Calculated properties

DFT-PBEsol gives GaSc₂N₃ (space group I4/mmm) a heat of formation of -1.40 eV per atom.